Simulation summary

We ran PBEsol on Pd5AuIn4 (Immm) and found that its density of states within about 0.2 eV of the Fermi level is 0.350 states/eV per atom.